With PBEsol on HSE06 geometries, we obtain for Cr on Si's site in alpha-quartz SiO2 (space group P3221) (charge -2, spin 2, about C2 symmetry, nucleus: Cr with 4 O at 1.97 to 1.98 Å, part of the defect and with the most spin) (remark: transition-metal guests' couplings missed their lab check; the orbital term is left out, and may be large) a ⁵³Cr isotropic hyperfine parameter a of 15.4 MHz and an anisotropic hyperfine constant b of ⁵³Cr (A∥ = a + 2b) of -4.42 MHz.
With DD-PBE0 on HSE06 geometries, we obtain for C on Si's site next to interstitial Cr in diamond cubic Si (space group Fd-3m) (charge 0, spin 2, about Cs symmetry, nucleus: Cr with 1 C at 2.08 Å and 8 Si at 2.39 to 2.95 Å, part of the defect and with the most spin) (remark: transition-metal guests' couplings missed their lab check; the orbital term is left out, and may be large) a ⁵³Cr isotropic hyperfine parameter a of 8.82 MHz and an anisotropic hyperfine constant b of ⁵³Cr (A∥ = a + 2b) of -2.89 MHz.
With PBEsol on HSE06 geometries, we obtain for the Cr_Zn defect in zinc(II) oxide (charge +2, spin 1, about C3v symmetry, nucleus: Cr with 4 O at 1.78 to 1.79 Å, part of the defect and with the most spin) (remark: transition-metal guests' couplings missed their lab check; the orbital term is left out, and may be large) a ⁵³Cr isotropic hyperfine parameter a of 22.9 MHz and an anisotropic hyperfine constant b of ⁵³Cr (A∥ = a + 2b) of -1.49 MHz.